Task: estimate the r2SCAN result for smithsonite (ZnCO3) (under an applied pressure of 5 GPa).
Answer: mean electron mass 0.72 m_e

Task: estimate the r2SCAN+D4 result for PbFCl-type BiOBr (uniaxially strained by -0.75% along [100]).
Answer: mean electron mass 0.36 m_e

Q: What does PBEsol give for K2 O6 Ta1 V1 (space group No. 38) (biaxially strained by -1.5% in the (001) plane)?
A: The mean electron mass is 0.73 m_e.

Q: What does optB88-vdW give for P2 Se5 (space group No. 43) ((100) in-plane biaxial strain of +2.4%, no out-of-plane cell relaxation) (remark: doubtful: the gap is so narrow that the bands may be inverted)?
A: The mean electron mass is 0.63 m_e.

Task: estimate the PBEsol result for KBiSn2O6 (space group Amm2).
Answer: mean electron mass 0.32 m_e

Task: estimate the r2SCAN+rVV10 result for NiPSe3 (space group R3) (+1.5% biaxial strain in the (0001) plane, other dimensions held).
Answer: mean electron mass 1.42 m_e

Task: estimate the r2SCAN+rVV10 result for Al3 As2 Sb1 (space group No. 156) (biaxially strained by +1% in the (10-10) plane).
Answer: mean electron mass 0.34 m_e

Task: estimate the PBEsol result for Ga1 N4 Sc2 Y1 (space group No. 12).
Answer: mean electron mass 0.23 m_e

Q: What does PBEsol give for Al2 Hf1 O6 Pb1 (space group No. 123) (constrained to the BaAl2HfO6 lattice)?
A: The mean electron mass is 0.46 m_e.

Task: estimate the PBEsol result for Na2PdC2 (space group P-3m1) (-2% biaxial strain in the (0001) plane).
Answer: mean electron mass 0.20 m_e

Task: estimate the PBE result for HfZrBr8 (space group P2) (on the lattice of HfZrCl8).
Answer: mean electron mass 1.55 m_e

Task: estimate the PBE result for zincblende GaN (+2.25% strain along [001], no Poisson relaxation).
Answer: mean electron mass 0.13 m_e
When unstrained GaN (zincblende, F-43m) is measured, the electron mass is 0.15 m_e (band edge).